* (101)-oriented alpha-cristobalite SiO2 with 4.9 Q3 Si-OH surface sites per nm², band of the twist of CH2 bonded to two C (one mode per cell) at the reacting site after the step O-H* + Si(nPr)Cl3 → O-Si(nPr)Cl2* + HCl, supercell cross-section 1.6 nm²: PBEsol (remark: such values missed their lab check in r2SCAN+rVV10; the product may have lower forms) band position (harmonic approximation) 1278 cm⁻¹